Relaxed structures from a DFT study of a Si dangling bond (backed by three Si, a centre of the Pb family) near the interface of SiO2 on Si(110)

They can include metastable forms and reference structures, such as a clean host or a free molecule. Learned potentials proposed many of the starting structures, and made any amorphous part.

A reaction's end (H7O73SSi152, net moment 1 μB), relaxed in r2SCAN:
233
Lattice="10.8886 0 0 0 11.5491 0 -0.1241 0.8352 31.0585" pbc="T T T"
Si 1.522 4.095 0.536
Si 1.5 0.309 0.61
Si 7.928 2.152 0.626
Si 7.966 6.074 0.641
Si 2.868 6.043 0.677
Si 1.435 7.894 0.677
Si 2.726 9.862 0.701
Si 6.632 0.201 0.833
Si 2.904 2.194 0.763
Si 6.675 4.127 0.845
Si 8.075 9.92 0.81
Si 6.696 8.028 0.864
Si 9.508 2.19 2.426
Si 0.033 4.106 2.433
Si 9.526 6.03 2.448
Si 0.017 0.287 2.489
Si 0 7.947 2.555
Si 9.549 9.898 2.618
Si 4.073 6.032 2.693
Si 3.997 9.873 2.687
Si 5.348 0.239 2.759
Si 4.053 2.197 2.781
Si 5.401 4.109 2.776
Si 5.386 7.983 2.775
Si 8.19 2.183 4.442
Si 1.3 0.269 4.499
Si 1.294 4.115 4.468
Si 8.192 6.029 4.451
Si 1.306 7.951 4.53
Si 8.185 9.886 4.55
Si 6.823 0.258 4.567
Si 2.641 2.193 4.609
Si 6.841 4.108 4.588
Si 2.66 6.031 4.554
Si 6.833 7.957 4.595
Si 2.642 9.884 4.574
Si 10.861 0.26 6.445
Si 9.509 2.183 6.408
Si 10.855 4.114 6.417
Si 9.505 6.038 6.416
Si 5.432 0.262 6.47
Si 4.068 2.191 6.476
Si 5.441 4.11 6.48
Si 4.068 6.03 6.453
Si -0.026 7.954 6.465
Si 5.431 7.956 6.487
Si 4.065 9.886 6.462
Si 9.515 9.883 6.48
Si 8.147 2.186 8.341
Si 1.347 4.113 8.34
Si 8.143 6.04 8.346
Si 1.354 0.261 8.362
Si 6.788 0.261 8.386
Si 2.709 2.189 8.383
Si 6.791 4.112 8.394
Si 2.715 6.033 8.378
Si 1.358 7.96 8.377
Si 6.781 7.963 8.41
Si 2.718 9.886 8.395
Si 8.145 9.884 8.39
Si 4.077 2.19 10.289
Si 9.522 2.188 10.258
Si -0.019 4.117 10.261
Si 5.431 4.113 10.309
Si 4.081 6.042 10.301
Si 9.521 6.048 10.257
Si -0.002 7.963 10.304
Si 5.431 7.965 10.339
Si 4.079 9.89 10.323
Si 9.528 9.885 10.292
Si -0.01 11.809 10.286
Si 5.432 11.812 10.305
Si 2.697 2.193 12.181
Si 8.163 2.19 12.183
Si 1.353 4.133 12.181
Si 6.81 4.127 12.213
Si 2.725 6.047 12.22
Si 8.168 6.053 12.183
Si 1.362 7.972 12.233
Si 8.176 9.887 12.216
Si 1.352 11.81 12.213
Si 6.809 11.809 12.208
Si 6.801 7.981 12.259
Si 2.722 9.891 12.254
Si 4.108 2.193 14.05
Si 9.554 2.198 14.079
Si -0.003 4.131 14.104
Si 5.439 4.126 14.128
Si 4.111 6.077 14.127
Si 9.541 6.072 14.086
Si 9.534 9.885 14.142
Si -0.003 11.814 14.142
Si 5.44 11.82 14.121
Si 0.014 7.979 14.165
Si 5.442 7.999 14.2
Si 4.064 9.907 14.21
Si 2.763 2.173 15.949
Si 1.477 4.136 15.94
Si 8.257 2.208 16.017
Si 6.855 4.125 16.003
Si 2.744 6.085 16.032
Si 8.134 6.079 15.958
Si 8.125 9.897 16.025
Si 6.842 11.842 16.002
Si 1.318 7.984 16.145
Si 1.337 11.839 16.085
Si 6.733 7.996 16.181
Si 2.702 9.904 16.167
Si 4.326 2.183 17.682
Si 0.19 4.222 17.84
Si 9.518 5.962 17.808
Si 9.667 2.348 17.926
Si 5.532 4.169 17.944
Si 5.526 11.732 17.93
Si 4.042 5.999 17.977
Si 10.7 7.987 17.999
Si 9.423 9.974 17.952
Si -0.039 11.821 18.015
Si 5.316 7.94 18.153
Si 4 9.962 18.164
O 8.627 2.768 19.144
O 8.595 5.521 19.115
H 2.263 1.2 19.349
O 1.053 4.365 19.303
O 8.537 10.116 19.349
O 6.434 11.734 19.308
H 2.268 3.131 19.388
O 6.384 4.113 19.366
O 3.153 5.926 19.376
O 0.906 11.612 19.39
S 3.212 2.153 19.613
O 6.1 7.66 19.598
O 3.135 10.278 19.568
Si 7.97 4.143 19.701
Si 7.424 10.864 20.247
Si 1.915 5.396 20.255
Si 0.243 7.953 20.285
Si 1.773 10.636 20.389
O 1.023 6.612 20.796
O 1.017 9.287 20.807
H 9.803 7.953 20.922
Si 6.102 8.19 21.12
O 6.638 9.718 21.081
O 8.276 4.142 21.263
O 8.059 11.907 21.308
O 2.436 4.546 21.521
O 1.979 11.509 21.726
O 4.618 8.216 21.792
O 6.979 7.217 22.093
O 4.892 4.009 22.384
O 3.026 2.154 22.53
Si 3.3 3.747 22.612
Si 8.709 4.608 22.727
Si 7.638 0.846 22.794
O 6.539 2.026 22.769
O 9.178 6.167 22.801
Si 2.032 0.972 22.998
O 9.942 3.716 23.245
Si 8.097 7.285 23.283
O 0.62 1.633 23.418
Si 6.044 3.431 23.388
Si 4.438 8.328 23.402
O 8.404 8.882 23.445
O 8.943 1.304 23.599
O 7.34 4.382 23.588
O 6.958 11.166 23.557
O 3.194 9.271 23.769
Si 10.154 2.287 23.982
O 4.122 6.854 24.017
O 5.813 8.914 24.037
O 2.907 4.152 24.133
Si 7.209 9.723 24.197
O 2.612 11.741 24.286
O 0.751 9.998 24.613
H 0.326 9.145 24.716
O 5.316 3.289 24.837
O 7.834 6.856 24.843
Si 2.343 10.218 24.776
Si 3.89 3.83 25.398
O 10.115 2.532 25.585
Si 3.627 6.707 25.561
O 2.023 6.968 25.654
O 7.582 9.945 25.751
O 10.302 7.157 25.911
O 9.077 4.884 26.124
Si 8.819 6.48 26.081
O 4.033 5.256 26.159
H 6.699 0.737 26.292
O 3.248 2.692 26.325
O 2.827 9.989 26.306
O 4.396 7.868 26.366
Si 0.815 7.017 26.727
Si 9.453 3.439 26.754
Si 6.761 10.911 26.784
O 5.279 10.325 26.936
Si 4.071 9.289 27.072
O 8.111 2.799 27.401
O 8.145 7.041 27.432
O 1.362 1.286 27.574
O 0.886 5.715 27.648
Si 2.636 2.258 27.747
O 1.011 8.27 27.71
O 10.461 3.571 28.015
O 7.464 10.855 28.237
O 9.852 12.01 28.341
O 2.162 3.599 28.528
O 9.676 9.408 28.492
O 3.733 1.456 28.628
Si 0.787 4.444 28.62
O 3.868 8.907 28.63
O 7.365 4.95 28.694
Si 0.528 12.104 28.75
O 5.91 2.833 28.84
Si 7.432 3.352 28.77
Si 7.414 6.548 28.783
O 5.907 7.144 28.854
Si 0.346 9.162 28.866
O 1.102 10.595 28.917
Si 8.921 10.789 28.885
Si 4.762 7.992 29.635
Si 4.801 2.039 29.695
O 8.287 2.906 30.083
O 8.295 6.973 30.087
O 0.662 1.317 30.174
O 0.549 4.876 30.157
O 0.456 8.499 30.33
O 3.757 6.993 30.42
O 5.536 0.877 30.541
O 8.851 10.869 30.49
O 5.52 8.989 30.649
H 3.538 10.696 30.613
O 4.004 3.02 30.702
H 5.596 5.024 30.767

A reaction's end (H7O73SSi152, net moment 1 μB), relaxed in r2SCAN:
233
Lattice="10.8886 0 0 0 11.5491 0 -0.1241 0.8352 31.0585" pbc="T T T"
Si 1.524 4.1 0.529
Si 1.506 0.317 0.601
Si 7.934 2.163 0.623
Si 7.974 6.084 0.634
Si 2.871 6.05 0.667
Si 1.44 7.902 0.669
Si 2.732 9.87 0.692
Si 6.64 0.212 0.836
Si 2.908 2.203 0.762
Si 6.682 4.138 0.84
Si 8.081 9.93 0.801
Si 6.702 8.038 0.856
Si 9.516 2.202 2.423
Si 0.041 4.118 2.432
Si 9.533 6.042 2.442
Si 0.025 0.299 2.483
Si 0.008 7.959 2.551
Si 9.557 9.909 2.61
Si 4.077 6.043 2.686
Si 4.003 9.884 2.68
Si 5.352 0.251 2.758
Si 4.057 2.208 2.781
Si 5.406 4.121 2.77
Si 5.392 7.994 2.768
Si 8.196 2.196 4.436
Si 8.199 6.041 4.445
Si 1.307 0.281 4.495
Si 1.301 4.127 4.469
Si 2.667 6.043 4.549
Si 1.313 7.964 4.525
Si 8.193 9.899 4.543
Si 6.83 0.271 4.564
Si 2.647 2.205 4.611
Si 6.846 4.12 4.581
Si 6.84 7.97 4.589
Si 2.65 9.897 4.568
Si -0.021 0.273 6.441
Si 9.514 2.195 6.403
Si -0.026 4.125 6.418
Si 4.073 6.041 6.449
Si 9.51 6.049 6.412
Si 5.439 0.275 6.465
Si 4.072 2.201 6.482
Si 5.446 4.12 6.473
Si -0.02 7.967 6.46
Si 5.439 7.968 6.481
Si 4.071 9.897 6.456
Si 9.519 9.895 6.477
Si 8.153 2.196 8.337
Si 1.352 4.121 8.348
Si 8.148 6.048 8.341
Si 1.358 0.27 8.362
Si 6.791 0.272 8.384
Si 2.715 2.198 8.395
Si 6.795 4.12 8.389
Si 2.721 6.043 8.376
Si 1.362 7.968 8.373
Si 6.786 7.97 8.409
Si 2.721 9.895 8.388
Si 8.148 9.894 8.388
Si 4.072 2.196 10.314
Si 9.521 2.193 10.26
Si -0.009 4.122 10.276
Si 5.436 4.119 10.305
Si 4.079 6.043 10.303
Si 9.52 6.05 10.257
Si 0.002 7.968 10.299
Si 5.433 7.973 10.337
Si 4.076 9.896 10.32
Si 9.525 9.888 10.298
Si -0.007 11.816 10.288
Si 5.435 11.82 10.302
Si 2.701 2.192 12.224
Si 8.16 2.191 12.184
Si 1.347 4.126 12.213
Si 6.805 4.123 12.212
Si 2.718 6.044 12.22
Si 8.158 6.057 12.177
Si 1.367 7.971 12.23
Si 2.72 9.896 12.249
Si 8.178 9.887 12.227
Si 1.35 11.81 12.22
Si 6.811 11.805 12.204
Si 6.795 7.98 12.264
Si 4.095 2.168 14.116
Si 9.544 2.186 14.084
Si -0.022 4.132 14.133
Si 5.423 4.11 14.117
Si 4.086 6.057 14.138
Si 9.527 6.076 14.079
Si 5.445 11.802 14.114
Si 0.025 7.971 14.164
Si 5.427 7.982 14.203
Si 4.055 9.897 14.204
Si 9.539 9.871 14.153
Si 0.002 11.809 14.152
Si 8.107 6.068 15.935
Si 2.777 2.196 16.046
Si 8.211 2.189 15.996
Si 1.426 4.137 15.986
Si 6.843 4.115 15.976
Si 2.721 6.065 16.048
Si 8.139 9.857 16.046
Si 6.849 11.792 15.987
Si 1.333 7.979 16.141
Si 1.344 11.86 16.096
Si 6.706 7.979 16.194
Si 2.694 9.91 16.161
Si 9.568 5.924 17.717
Si 4.306 2.156 17.86
Si 9.58 2.266 17.917
Si 5.542 4.133 17.911
Si 5.529 11.724 17.904
Si 4.028 5.931 17.989
Si 10.753 7.92 18.015
Si 9.456 9.906 17.977
Si -0.048 11.797 18.017
Si 0.561 3.684 18.098
Si 5.265 7.907 18.17
Si 3.987 9.962 18.163
H 1.516 2.577 18.408
O 8.753 5.389 19.034
O 8.569 2.677 19.152
O 6.504 11.664 19.232
O 6.427 4.178 19.316
O 0.755 4.632 19.449
O 3.134 5.775 19.36
O 8.592 10.052 19.385
O 0.879 11.697 19.387
O 3.084 10.257 19.53
O 6.083 7.635 19.596
Si 7.999 4.103 19.674
H 2.495 1.707 19.802
S 3.738 2.195 19.926
Si 7.448 10.825 20.232
Si 1.892 5.407 20.319
Si 0.311 7.974 20.318
Si 1.753 10.722 20.354
O 0.929 9.403 20.765
O 1.24 6.771 20.887
H 9.858 7.874 20.92
Si 6.094 8.173 21.117
O 6.639 9.697 21.066
O 8.293 4.154 21.234
O 8.046 11.891 21.293
O 2.357 4.568 21.61
O 1.99 11.535 21.724
O 4.612 8.202 21.789
O 6.974 7.204 22.091
O 4.871 4.039 22.407
O 3.017 2.166 22.615
Si 3.279 3.761 22.637
O 6.524 2.036 22.741
Si 8.71 4.608 22.708
Si 7.614 0.848 22.77
O 9.18 6.167 22.796
Si 2.019 0.971 23.011
O 9.933 3.713 23.241
Si 8.095 7.282 23.277
O 0.593 1.611 23.421
Si 6.034 3.438 23.375
Si 4.429 8.318 23.398
O 8.391 8.883 23.436
O 6.936 11.169 23.541
O 8.913 1.309 23.586
O 7.337 4.386 23.561
O 3.177 9.251 23.766
Si 10.134 2.278 23.971
O 4.134 6.846 24.027
O 5.801 8.915 24.031
O 2.918 4.173 24.172
Si 7.194 9.727 24.181
O 2.578 11.72 24.299
O 0.734 9.951 24.634
H 0.332 9.08 24.666
O 5.337 3.287 24.842
O 7.841 6.857 24.841
Si 2.325 10.193 24.774
Si 3.917 3.834 25.412
O 10.096 2.521 25.578
Si 3.649 6.698 25.573
O 2.043 6.956 25.675
O 7.568 9.954 25.737
O 10.315 7.148 25.907
O 9.077 4.882 26.127
Si 8.828 6.479 26.073
O 4.071 5.256 26.184
H 6.686 0.748 26.281
O 3.282 2.694 26.347
O 2.822 9.973 26.305
O 4.414 7.866 26.373
Si 9.451 3.433 26.747
Si 0.824 7.013 26.73
Si 6.754 10.921 26.769
O 5.273 10.335 26.944
Si 4.072 9.288 27.067
O 8.108 2.8 27.404
O 8.158 7.042 27.429
O 1.373 1.288 27.573
O 0.881 5.716 27.661
O 1.009 8.266 27.718
Si 2.646 2.26 27.753
O 10.463 3.561 28.008
O 7.465 10.87 28.222
O 9.857 12.018 28.334
O 2.162 3.596 28.538
O 9.674 9.415 28.491
Si 0.782 4.437 28.619
O 3.869 8.909 28.63
O 3.729 1.456 28.652
O 7.37 4.956 28.704
Si 0.532 12.108 28.743
O 5.912 2.84 28.848
Si 7.435 3.357 28.768
Si 7.425 6.555 28.778
O 5.92 7.154 28.857
Si 0.343 9.166 28.862
O 1.101 10.598 28.918
Si 8.92 10.8 28.871
Si 4.769 7.999 29.628
Si 4.805 2.045 29.702
O 8.291 2.911 30.084
O 8.306 6.981 30.084
O 0.663 1.32 30.17
O 0.541 4.865 30.161
O 0.449 8.509 30.333
O 3.769 6.995 30.42
O 8.847 10.885 30.478
O 5.542 0.884 30.55
O 5.521 8.998 30.649
H 3.546 10.704 30.606
O 4.018 3.031 30.714
H 5.601 5.034 30.765

A reaction's end (H7O73SSi152, net moment 1 μB), relaxed in r2SCAN:
233
Lattice="10.8886 0 0 0 11.5491 0 -0.1241 0.8352 31.0585" pbc="T T T"
Si 1.523 4.098 0.521
Si 1.502 0.31 0.6
Si 7.93 2.153 0.62
Si 7.969 6.076 0.634
Si 2.869 6.045 0.667
Si 1.435 7.895 0.667
Si 2.727 9.863 0.691
Si 6.634 0.203 0.83
Si 2.904 2.197 0.753
Si 6.677 4.129 0.838
Si 8.076 9.922 0.8
Si 6.698 8.03 0.855
Si 9.511 2.194 2.42
Si 0.037 4.11 2.424
Si 9.528 6.034 2.441
Si 0.021 0.292 2.483
Si 0.003 7.951 2.548
Si 9.552 9.902 2.609
Si 4.074 6.036 2.686
Si 3.998 9.877 2.678
Si 5.347 0.245 2.753
Si 4.051 2.202 2.775
Si 5.402 4.113 2.768
Si 5.388 7.987 2.767
Si 8.191 2.188 4.435
Si 8.194 6.034 4.444
Si 1.301 0.274 4.495
Si 1.295 4.12 4.462
Si 2.661 6.036 4.547
Si 1.307 7.956 4.524
Si 8.187 9.893 4.541
Si 6.824 0.264 4.56
Si 2.642 2.199 4.606
Si 6.841 4.113 4.581
Si 6.835 7.963 4.587
Si 2.644 9.89 4.567
Si -0.026 0.266 6.442
Si 9.507 2.187 6.402
Si 10.856 4.118 6.411
Si 4.067 6.033 6.447
Si 9.504 6.042 6.412
Si 5.433 0.268 6.461
Si 4.066 2.194 6.477
Si 5.441 4.113 6.473
Si -0.026 7.959 6.459
Si 5.433 7.961 6.479
Si 4.064 9.89 6.454
Si 9.514 9.888 6.474
Si 8.146 2.188 8.337
Si 1.345 4.114 8.338
Si 8.14 6.042 8.342
Si 1.352 0.263 8.364
Si 6.784 0.264 8.382
Si 2.709 2.191 8.389
Si 6.787 4.112 8.391
Si 2.713 6.035 8.373
Si 1.356 7.96 8.373
Si 6.779 7.963 8.408
Si 2.715 9.887 8.388
Si 8.141 9.887 8.385
Si 4.065 2.187 10.308
Si 9.513 2.185 10.26
Si -0.019 4.116 10.263
Si 5.429 4.112 10.309
Si 4.07 6.035 10.301
Si 9.513 6.044 10.258
Si -0.006 7.962 10.299
Si 5.426 7.963 10.336
Si 4.067 9.887 10.322
Si 9.52 9.883 10.293
Si -0.012 11.81 10.292
Si 5.426 11.811 10.3
Si 2.693 2.187 12.216
Si 8.152 2.182 12.185
Si 1.339 4.118 12.193
Si 6.803 4.119 12.216
Si 2.708 6.038 12.217
Si 8.161 6.046 12.186
Si 1.354 7.962 12.233
Si 8.166 9.879 12.217
Si 1.339 11.804 12.233
Si 6.8 11.797 12.205
Si 6.793 7.969 12.261
Si 2.707 9.887 12.251
Si 4.099 2.186 14.097
Si 9.526 2.175 14.093
Si -0.018 4.106 14.116
Si 5.43 4.121 14.126
Si 4.084 6.06 14.13
Si 9.527 6.055 14.096
Si 9.52 9.857 14.142
Si 5.42 11.802 14.107
Si 0.01 7.96 14.17
Si 5.424 7.982 14.197
Si 4.041 9.888 14.202
Si -0.02 11.793 14.165
Si 2.782 2.14 16.02
Si 8.174 2.179 15.998
Si 1.458 4.08 15.954
Si 6.826 4.125 16.011
Si 2.711 6.043 16.033
Si 8.119 6.072 15.968
Si 8.109 9.873 16.022
Si 6.814 11.797 15.983
Si 1.34 11.82 16.091
Si 1.311 7.953 16.152
Si 6.7 7.969 16.192
Si 2.686 9.877 16.166
Si 4.271 2.149 17.848
Si 0.144 4.174 17.838
Si 9.523 5.969 17.812
Si 9.55 2.336 17.896
Si 5.489 4.133 17.939
Si 9.468 9.969 17.913
Si 5.508 11.729 17.91
Si 3.99 5.942 17.993
Si 10.735 7.989 18.04
Si 0.36 0.697 18.213
Si 5.256 7.901 18.166
Si 3.984 9.953 18.166
H 1.343 1.768 18.572
O 8.553 2.782 19.13
O 8.582 5.539 19.108
O 0.938 4.263 19.296
O 8.644 10.233 19.31
O 6.448 11.707 19.27
O 6.349 4.157 19.36
O 3.062 5.835 19.352
O 3.102 10.254 19.539
O 0.618 11.184 19.457
O 6.075 7.632 19.591
Si 7.931 4.172 19.694
S 3.368 2.051 19.787
Si 1.842 5.239 20.229
Si 7.469 10.885 20.211
Si 0.31 7.896 20.344
H 4.574 1.988 20.39
Si 1.761 10.542 20.423
O 0.938 6.463 20.769
H 9.855 8.001 20.948
O 1.225 9.102 20.931
O 6.735 9.688 21.018
Si 6.125 8.191 21.102
O 8.251 4.158 21.252
O 8.053 11.937 21.288
O 2.361 4.488 21.553
O 1.925 11.46 21.741
O 4.65 8.269 21.786
O 6.982 7.215 22.089
O 4.862 3.994 22.379
O 3.044 2.096 22.574
Si 3.269 3.7 22.602
Si 8.69 4.61 22.718
Si 7.626 0.851 22.779
O 6.525 2.028 22.755
O 9.175 6.163 22.806
Si 2.002 0.938 22.992
O 9.913 3.709 23.238
Si 8.097 7.285 23.282
O 0.599 1.631 23.397
Si 6.024 3.433 23.376
Si 4.452 8.338 23.395
O 8.41 8.881 23.445
O 6.944 11.156 23.52
O 8.92 1.298 23.608
O 7.317 4.389 23.576
O 3.208 9.274 23.774
Si 10.139 2.281 23.969
O 4.131 6.859 23.999
O 2.892 4.125 24.128
O 5.825 8.908 24.052
Si 7.215 9.728 24.187
O 2.548 11.72 24.307
H 0.362 9.033 24.613
O 0.74 9.914 24.632
O 5.313 3.283 24.834
O 7.831 6.858 24.844
Si 2.325 10.188 24.779
Si 3.882 3.82 25.384
Si 3.63 6.703 25.54
O 10.113 2.527 25.576
O 2.026 6.976 25.638
O 7.591 9.977 25.738
O 10.305 7.142 25.903
O 9.068 4.877 26.121
O 4.024 5.251 26.14
Si 8.819 6.475 26.072
H 6.667 0.749 26.292
O 3.256 2.688 26.331
O 2.822 9.975 26.311
O 4.398 7.853 26.363
Si 9.454 3.433 26.743
Si 0.82 7.012 26.713
Si 6.753 10.921 26.773
O 5.282 10.309 26.933
Si 4.071 9.276 27.062
O 8.115 2.792 27.4
O 8.154 7.037 27.43
O 1.366 1.279 27.573
O 0.906 5.704 27.629
Si 2.64 2.252 27.746
O 1.003 8.255 27.715
O 10.462 3.57 28.007
O 7.46 10.868 28.227
O 9.852 12.01 28.334
O 2.162 3.586 28.537
O 9.668 9.407 28.489
O 3.733 1.45 28.635
Si 0.791 4.441 28.606
O 3.87 8.899 28.625
O 7.372 4.947 28.7
Si 0.528 12.098 28.743
O 5.915 2.831 28.842
Si 7.438 3.348 28.765
Si 7.422 6.545 28.778
O 5.916 7.141 28.856
Si 0.338 9.156 28.859
O 1.097 10.588 28.916
Si 8.917 10.792 28.872
Si 4.767 7.99 29.626
Si 4.804 2.037 29.693
O 8.292 2.902 30.082
O 0.55 4.882 30.145
O 8.302 6.972 30.084
O 0.657 1.31 30.171
O 0.445 8.499 30.33
O 3.766 6.99 30.42
O 5.537 0.876 30.543
O 8.847 10.874 30.48
O 5.52 8.989 30.645
H 3.541 10.696 30.605
O 4.013 3.02 30.704
H 5.596 5.025 30.763

A reaction's end (H7O73SSi152, net moment 1 μB), relaxed in r2SCAN:
233
Lattice="10.8886 0 0 0 11.5491 0 -0.1241 0.8352 31.0585" pbc="T T T"
Si 1.522 4.092 0.544
Si 1.501 0.306 0.617
Si 7.929 2.15 0.632
Si 7.968 6.07 0.646
Si 2.868 6.04 0.681
Si 1.436 7.891 0.684
Si 2.727 9.859 0.708
Si 6.635 0.198 0.842
Si 2.904 2.192 0.772
Si 8.077 9.916 0.817
Si 6.676 4.124 0.852
Si 6.698 8.024 0.87
Si 9.51 2.186 2.432
Si 0.035 4.101 2.442
Si 0.019 0.284 2.496
Si 9.527 6.026 2.453
Si 0.001 7.943 2.562
Si 9.552 9.894 2.625
Si 4.074 6.027 2.698
Si 3.999 9.869 2.693
Si 5.349 0.235 2.766
Si 4.054 2.192 2.79
Si 5.402 4.104 2.783
Si 5.387 7.978 2.781
Si 8.191 2.178 4.448
Si 1.303 0.264 4.505
Si 1.297 4.11 4.476
Si 8.194 6.024 4.457
Si 1.308 7.946 4.535
Si 6.825 0.253 4.574
Si 2.643 2.188 4.619
Si 6.843 4.103 4.594
Si 2.662 6.026 4.56
Si 6.836 7.952 4.601
Si 2.644 9.879 4.581
Si 8.187 9.882 4.556
Si 9.512 2.179 6.412
Si 10.858 4.108 6.424
Si 9.508 6.033 6.422
Si -0.025 0.255 6.451
Si 5.435 0.257 6.476
Si 4.071 2.186 6.487
Si 5.443 4.105 6.487
Si 4.071 6.025 6.458
Si -0.024 7.948 6.471
Si 5.434 7.951 6.493
Si 4.069 9.881 6.468
Si 9.518 9.878 6.486
Si 8.152 2.181 8.346
Si 1.35 4.108 8.347
Si 1.358 0.257 8.368
Si 6.792 0.257 8.392
Si 2.712 2.184 8.396
Si 6.795 4.107 8.399
Si 2.718 6.028 8.383
Si 8.147 6.035 8.352
Si 1.361 7.955 8.382
Si 6.786 7.958 8.416
Si 2.721 9.881 8.4
Si 8.149 9.879 8.395
Si 4.082 2.186 10.303
Si 9.527 2.183 10.263
Si -0.013 4.111 10.269
Si 5.435 4.108 10.314
Si 4.086 6.037 10.304
Si 9.526 6.043 10.262
Si 0.002 7.958 10.309
Si 5.436 7.96 10.344
Si 4.085 9.886 10.326
Si 9.533 9.881 10.297
Si -0.005 11.805 10.293
Si 5.436 11.808 10.31
Si 2.705 2.188 12.202
Si 8.166 2.187 12.186
Si 1.362 4.128 12.188
Si 6.812 4.123 12.219
Si 2.733 6.043 12.224
Si 8.171 6.048 12.188
Si 1.372 7.968 12.233
Si 8.179 9.883 12.219
Si 1.36 11.805 12.217
Si 6.812 11.806 12.212
Si 6.806 7.975 12.263
Si 2.731 9.887 12.256
Si 4.11 2.189 14.083
Si 9.565 2.195 14.077
Si 0.006 4.129 14.109
Si 5.444 4.123 14.137
Si 4.116 6.074 14.134
Si 9.552 6.069 14.085
Si 9.545 9.878 14.138
Si 0.003 11.808 14.142
Si 5.445 11.816 14.128
Si 0.025 7.975 14.163
Si 5.451 7.995 14.207
Si 4.071 9.901 14.213
Si 2.744 2.163 15.979
Si 8.273 2.207 16.014
Si 1.471 4.135 15.956
Si 6.878 4.124 15.997
Si 2.743 6.081 16.035
Si 8.156 6.078 15.961
Si 8.146 9.89 16.024
Si 6.87 11.835 15.992
Si 1.317 7.98 16.15
Si 1.328 11.828 16.091
Si 6.748 7.993 16.186
Si 2.701 9.899 16.164
Si 4.349 2.182 17.672
Si 9.527 5.952 17.823
Si 9.669 2.343 17.93
Si 0.203 4.208 17.871
Si 5.541 4.173 17.922
Si 5.547 11.729 17.905
Si 4.051 5.998 17.971
Si 10.696 7.988 18.004
Si 9.433 9.984 17.958
Si -0.024 11.831 18.038
Si 5.32 7.944 18.152
Si 4.009 9.97 18.152
O 8.613 2.759 19.139
O 8.565 5.511 19.105
O 1.08 4.324 19.321
O 8.521 10.121 19.341
O 6.417 11.743 19.313
O 6.36 4.085 19.37
O 3.182 5.895 19.38
O 0.914 11.657 19.399
H 2.353 2.928 19.633
O 6.09 7.66 19.604
O 3.156 10.295 19.553
S 3.342 1.985 19.693
Si 7.953 4.131 19.696
Si 1.928 5.383 20.247
Si 7.413 10.867 20.244
H 4.244 2.764 20.332
Si 0.279 7.975 20.278
Si 1.794 10.686 20.364
O 1.051 6.619 20.769
O 1.057 9.313 20.771
H 9.85 7.974 20.942
Si 6.093 8.195 21.124
O 6.63 9.723 21.082
O 8.259 4.134 21.259
O 8.046 11.91 21.307
O 2.434 4.556 21.539
O 1.987 11.502 21.744
O 4.611 8.221 21.801
O 6.97 7.221 22.097
O 4.872 3.995 22.388
O 3.003 2.17 22.527
Si 3.275 3.762 22.646
Si 8.698 4.606 22.721
Si 7.627 0.845 22.793
O 6.52 2.021 22.767
O 9.168 6.164 22.793
Si 2.021 0.972 23.001
O 9.932 3.717 23.244
Si 8.093 7.286 23.283
O 0.609 1.632 23.423
Si 6.035 3.427 23.393
Si 4.434 8.333 23.411
O 8.401 8.883 23.447
O 8.928 1.312 23.599
O 7.329 4.38 23.585
O 6.951 11.166 23.561
O 3.194 9.28 23.785
Si 10.144 2.288 23.983
O 4.118 6.857 24.025
O 5.812 8.913 24.045
O 2.896 4.157 24.165
Si 7.207 9.722 24.202
O 2.613 11.757 24.296
O 0.752 10.014 24.625
H 0.329 9.158 24.719
O 5.31 3.292 24.843
O 7.836 6.854 24.843
Si 2.345 10.232 24.787
Si 3.893 3.835 25.424
O 10.106 2.532 25.586
Si 3.628 6.713 25.572
O 2.023 6.962 25.664
O 7.582 9.947 25.755
O 10.302 7.154 25.917
O 9.072 4.882 26.127
Si 8.817 6.479 26.084
O 4.044 5.264 26.173
H 6.707 0.739 26.297
O 3.257 2.695 26.348
O 2.827 10.002 26.318
O 4.393 7.877 26.371
Si 0.813 7.015 26.736
Si 9.449 3.438 26.759
Si 6.764 10.912 26.789
O 5.28 10.332 26.941
Si 4.07 9.298 27.08
O 8.107 2.797 27.407
O 8.141 7.039 27.434
O 1.361 1.287 27.582
O 0.882 5.715 27.66
O 1.011 8.271 27.715
Si 2.635 2.257 27.765
O 10.459 3.57 28.018
O 7.465 10.853 28.242
O 9.851 12.008 28.347
O 2.158 3.599 28.541
O 9.677 9.406 28.498
O 3.728 1.451 28.646
Si 0.781 4.442 28.63
O 3.87 8.912 28.638
O 7.359 4.948 28.696
O 5.907 2.829 28.845
Si 7.428 3.35 28.775
Si 7.411 6.547 28.787
Si 0.527 12.103 28.757
O 5.905 7.145 28.857
Si 0.347 9.161 28.872
O 1.102 10.595 28.922
Si 8.922 10.787 28.891
Si 4.762 7.993 29.64
Si 4.801 2.036 29.707
O 8.285 2.905 30.088
O 8.293 6.969 30.09
O 0.661 1.314 30.181
O 0.542 4.871 30.168
O 0.457 8.496 30.336
O 3.756 6.993 30.423
O 5.539 0.874 30.55
O 8.852 10.867 30.496
H 3.539 10.692 30.619
O 4.007 3.019 30.713
O 5.522 8.986 30.656
H 5.598 5.021 30.773
